Within r²SCAN, SrMgNi8Sn4 (space group No. 97) is found to have a density of states at the Fermi level of 0.52 per eV per atom.
Ti2TaZn (space group No. 123) was studied in r²SCAN, where its density of states at the Fermi level equals 0.64 per eV per atom.
BaAuZn3 (space group No. 107) was studied in r²SCAN, where its density of states at the Fermi level equals 0.50 per eV per atom.
SmCoGa2 (space group No. 65) was studied in r²SCAN, where its density of states at the Fermi level equals 0.53 per eV per atom.
Ag2ZnSn (space group No. 123) was studied in r²SCAN, where its density of states at the Fermi level equals 0.29 per eV per atom.
AgIn5 (space group No. 65) was studied in r²SCAN, where its density of states at the Fermi level equals 0.41 per eV per atom.
Y3ScGa12 (space group No. 123) was studied in r²SCAN, where its density of states at the Fermi level equals 0.42 per eV per atom.
Within r²SCAN, Ag5Ga2Sn2 (space group P-1) is found to have a density of states at the Fermi level of 0.28 per eV per atom.
Ba2Pt4Ga3Sb (space group P-4m2) was studied in r²SCAN, where its density of states at the Fermi level equals 0.36 per eV per atom.
Zr2TiIr3 (space group No. 71) was studied in r²SCAN, where its density of states at the Fermi level equals 0.31 per eV per atom.
Y2TiPt3Ga4 (space group No. 115) was studied in r²SCAN, where its density of states at the Fermi level equals 0.62 per eV per atom.
Within r²SCAN, Sr3Rh4Si4 (space group No. 217) is found to have a density of states at the Fermi level of 0.39 per eV per atom.
Within r²SCAN, Y8RuIn2 (space group No. 12) is found to have a density of states at the Fermi level of 0.71 per eV per atom.
Within r²SCAN, Sc4CPS2 (space group No. 10) is found to have a density of states at the Fermi level of 0.23 per eV per atom.
Within r²SCAN, Sr4Ca8Mg (space group No. 12) is found to have a density of states at the Fermi level of 1.15 per eV per atom.
YMgNiZn (space group No. 216) was studied in r²SCAN, where its density of states at the Fermi level equals 0.53 per eV per atom.
Within r²SCAN, WMoNiB2 (space group No. 44) is found to have a density of states at the Fermi level of 0.32 per eV per atom.
La4BiSe3 (space group No. 139) was studied in r2SCAN+rVV10, where its density of states at the Fermi level equals 0.56 per eV per atom.
Within r²SCAN, Nb6RuAl (space group Pm-3) is found to have a density of states at the Fermi level of 0.71 per eV per atom.
Within r²SCAN, Nb14MoAl (space group No. 123) is found to have a density of states at the Fermi level of 1.11 per eV per atom.
Ag2NbF8 (space group No. 12) was studied in r2SCAN+rVV10, where its density of states at the Fermi level equals 0.11 per eV per atom.
RhAl7 (space group No. 225) was studied in r²SCAN, where its density of states at the Fermi level equals 0.38 per eV per atom.
Ag3AuI8 (space group No. 12) was studied in r2SCAN+rVV10, where its density of states at the Fermi level equals 0.59 per eV per atom.
Within r²SCAN, Hf3TiZn12 (space group P4/mmm) is found to have a density of states at the Fermi level of 0.56 per eV per atom.